DFT results

Interstitial magnesium in gallium aluminum phosphide (Ga3AlP4) in P-43m (chemically ordered alloy) was studied in DFT-HSE06, where its d_min(Mg–P), q = 0 equals 2.37 Å.